| crystal | symmetry | method | result |
|---|---|---|---|
| CaMnAsF | P4/nmm | r²SCAN | formation energy from the elements -2.18 eV per atom |
| tin dichloride difluoride | I4/mmm | r²SCAN+rVV10 | formation energy from the elements -1.95 eV per atom |
| LiNiFeF6 | P42nm | r²SCAN+U | mass per unit volume 4.00 g/cc; energy relative to competing phases -10 meV/atom |
| RhPt4Ga2Si | Pbam | PBE | bulk modulus K 176 GPa |